Simulation summary

r²SCAN+rVV10 predicts that AgMgGaSe3 (space group C2221) has a bulk elastic modulus of 56 GPa. r2SCAN gives Na3Sr3GaAs4 (space group P63mc) a bulk elastic modulus of 36 GPa. r²SCAN+rVV10 predicts that orthorhombic Ag₃CsDy₂Te₅ (space group Cmcm) has a bulk elastic modulus of 39 GPa. r2SCAN gives rhombohedral I₄K₆O (space group R3̄c) a bulk elastic modulus of 12 GPa. r2SCAN predicts that monoclinic Nb₂SeTe₂ (space group C2/m) has a bulk elastic modulus of 51 GPa. r²SCAN+rVV10 gives orthorhombic Cu₆GeIn (space group Pmm2) a bulk elastic modulus of 141 GPa. r²SCAN+U gives Fe5Cr(PO4)6 (space group R3) a bulk elastic modulus of 157 GPa. r2SCAN gives rhombohedral Cu₄Ga₂Zn₃ (space group R3̄m) a bulk elastic modulus of 113 GPa. r2SCAN predicts that NdVGe3 (space group P63/mmc) has a bulk elastic modulus of 94 GPa. r2SCAN predicts that tetragonal ordered Hf₀.₂₅Zr₀.₇₅O₂ (space group I4̄2m) has a bulk elastic modulus of 190 GPa. r2SCAN gives orthorhombic As₂Cs₂Pt (space group Cmcm) a bulk elastic modulus of 19 GPa. r2SCAN predicts that BiZr4Te3 (space group Pmmn) has a bulk elastic modulus of 39 GPa. r2SCAN predicts that orthorhombic FScSe (space group Cmcm) has a bulk elastic modulus of 69 GPa. r2SCAN gives Hf2Ni4Cu3 (space group C2/m) a bulk elastic modulus of 181 GPa. r²SCAN+rVV10 gives SeOF2 (space group P21) a bulk elastic modulus of 21 GPa. r²SCAN+rVV10 gives tetragonal SbTe₄Th₅ (space group P4/mmm) a bulk elastic modulus of 90 GPa. r2SCAN gives tetragonal OsV₇ (space group I4/mmm) a bulk elastic modulus of 217 GPa. r²SCAN+rVV10 predicts that rhombohedral silver bismuth telluride (space group R3̄m) has a bulk elastic modulus of 56 GPa. r²SCAN+rVV10 predicts that LiHf4Se8 (space group R-3m) has a bulk elastic modulus of 40 GPa. r²SCAN+rVV10 gives orthorhombic Al₂Ba₃N₄ (space group Pnna) a bulk elastic modulus of 87 GPa. Experimentally, CaCO3 (R-3c) has a bulk modulus of 76.8 GPa (calcite, isotropic polycrystalline average). r²SCAN+rVV10 predicts that calcite calcium carbonate has a bulk elastic modulus of 87 GPa. r2SCAN predicts that orthorhombic Pt₂Se₂Y₇ (space group Imm2) has a bulk elastic modulus of 69 GPa. r2SCAN predicts that tetragonal Li₂Pd₅Te (space group I4/mmm) has a bulk elastic modulus of 122 GPa. r2SCAN predicts that monoclinic Ge₂RuTb₂ (space group C2/m) has a bulk elastic modulus of 103 GPa. r2SCAN predicts that tetragonal Cu₃Li (space group I4/mmm) has a bulk elastic modulus of 107 GPa. r2SCAN predicts that orthorhombic iron dititanate (space group Cmcm) has a bulk elastic modulus of 189 GPa. r²SCAN+rVV10 gives hexagonal Bi₂TeZr₃ (space group P6₃/mmc) a bulk elastic modulus of 74 GPa. r²SCAN+rVV10 gives monoclinic CuGa₅Te₈ (space group C2) a bulk elastic modulus of 38 GPa. r2SCAN predicts that monoclinic AgCsTe₃ (space group C2/c) has a bulk elastic modulus of 14 GPa. r²SCAN+rVV10 predicts that orthorhombic Ge₂LaNi (space group Cmcm) has a bulk elastic modulus of 105 GPa. r²SCAN+rVV10 gives orthorhombic ordered TlSe₀.₅S₀.₅ (space group Fmmm) a bulk elastic modulus of 32 GPa. PBEsol predicts that ε-Fe2N-type ditungsten carbide has a bulk elastic modulus of 359 GPa.